Simulation summary

Formula, Symmetry, System, Theory, Remark, Result
monoclinic SnGe3Se4, "Cm, monoclinic", -, PET-OMat-S (machine-learned potential), doubtful: it includes the strain energy of another functional's geometry, energy difference ΔE with respect to the Pm ordered configuration -3.648 meV/atom
hexagonal MoSc2N2O2, "P-6m2, hexagonal", cell parameters taken from Y2MoN2O2, RPBE, doubtful, near-E_F spin polarization -40.72 %; largest local spin magnetic moment μ_spin 0.455 μ_B
Co3PtSi4, R3, -, PBEsol, -, average volume per atom 11.5 A^3/atom
Au3Pd2Cu2Al2, P3m1, -0.75% uniaxial strain along [0001], PBEsol, -, average volume per atom 14.8 A^3/atom
monoclinic TiZrHf2O8, "Cm, monoclinic", "uniaxially strained by +3% along [001], zero transverse strain", PBEsol, -, average electron effective mass 1.07 m₀
orthorhombic AlCrO2Cl2, "Pmm2, orthorhombic", "uniaxially strained by +3% along [010], zero transverse strain", PBE, -, magnetic moment 0.50 μB per atom
SnC, P63mc, +1.5% shear strain between [1-100] and [11-20], PBEsol, -, average electron effective mass 0.08 m₀
rhombohedral Al2PAs, "R3m, rhombohedral", -, HSE06, doubtful: it includes the strain energy of another functional's geometry, energy difference ΔE with respect to the P-4m2 ordered configuration 1.526 meV/atom